Task: estimate the optB88-vdW//rev-vdW-DF2 result for SiH2 adsorbed on Ni-terminated δ-Ni2Si(100) (axes b < a < c) (remark: the same calculation in rev-vdW-DF2 missed its lab check).
Answer: reaction energy of formation from gaseous SiH4 and gaseous H2 -1.03 eV

Q: What does HSE06 give for Ti2Cu [I4/mmm, no. 139] (r²SCAN geometry)?
A: The specific Sharvin conductance, (001) plane is 0.312 ×10¹⁵ S/m², the specific Sharvin conductance, (100) plane is 0.449 ×10¹⁵ S/m², the specific Sharvin conductance, (110) plane is 0.467 ×10¹⁵ S/m², the specific Sharvin conductance, (101) plane is 0.441 ×10¹⁵ S/m² and the specific Sharvin conductance, (111) plane is 0.464 ×10¹⁵ S/m².